Simulation summary

We ran PBE on ordered NiSi<sub>0.75</sub>Ge<sub>0.25</sub> (space group Pm) (+1% strain applied along the [100] axis) (remark: doubtful: the k-mesh, or the interpolation on it, may be too coarse) and found that its density of states within about 0.2 eV of the Fermi level is 0.271 states/eV per atom. We ran PBE on MoCoSi (space group F-43m) (-3% biaxial strain in the (001) plane) and found that its density of states within about 0.2 eV of the Fermi level is 1.529 states/eV per atom, its mean Fermi velocity is 1.792 10⁵ m/s, its largest spin moment on one atom is 0.000 μB, its energy relative to the unstrained cell is 26.08 meV/atom, its mean in-plane stress, positive in tension is -10.02 GPa and its spin polarisation near the Fermi level is 45.50 %.